formula & symmetry & case & theory & remark & result \\
\hline
zirconium tetrabromide & P2/c & - & SCAN & doubtful & harmonic average of the effective mass of holes over crystal directions 1.271 m0 \\
MoSeTe & P6$_{3}$mc & - & LDA & - & harmonic average of the effective mass of holes over crystal directions 0.968 m0; G$_{H}$ 36.23 GPa; Hill-averaged Young's modulus 87.58 GPa; elastic constant C$_{11}$ 163.3 GPa; elastic constant C$_{12}$ 40.10 GPa \\
Sn2Ge2SSe3 & Pm & sheet, 2 layers & GLLB-SC & - & harmonic average of the effective mass of holes over crystal directions 0.403 m0 \\
Na3BSe3 & C2/c & - & r2SCAN+D3(BJ) & - & harmonic average of the effective mass of holes over crystal directions 1.408 m0 \\